Calculated properties

a rearranged form of amorphous Si3N4 with NH2 and NH, after replacing 0.9 NH2 per nm² by F, 1.16 nm² cell | r2SCAN+rVV10 (remark: from a provisional projection; one patch of a glass that a learned potential made) | avg. ICOHP (Si–N back bonds, intact), before modification, surface Si binding 1 added F: -7.95 eV | bond-averaged ICOHP for intact back bonds from surface Si with 1 added F to neighboring N, after modification: -8.22 eV
initially bare TiN(100), after adsorbing 2.8 Cl per nm², 0.71 nm² cell | r2SCAN+rVV10 (remark: from a provisional projection) | avg. ICOHP (Ti–N back bonds, intact), before modification, surface Ti binding 1 added Cl: -3.52 eV | bond-averaged ICOHP for intact back bonds from surface Ti with 1 added Cl to neighboring N, after modification: -3.03 eV